DFT results

monoclinic Ti$_2$CrN$_3$ (space group C2/m), +3% shear deformation between [010] and [001] | PET-OMat-S (machine-learned potential) | energy relative to the unstrained structure: 3.090 meV atom⁻¹ | shearing stress (τ): 3.784 GPa
Bi2Sb4SeTe8 (space group Cm), +1.5% biaxial strain in the (100) plane | SevenNet-l3i5+D3(BJ) (machine-learned potential) | energy relative to the unstrained structure: 1.719 meV atom⁻¹ | average in-plane normal stress (+ tensile, − compressive): 0.566 GPa